olivine-type Ca$_2$SnS$_4$ / HSE / calculated band gap: 3.44 eV; vs expt.: Ca2SnS4 (orthorhombic): band gap = 2.32 eV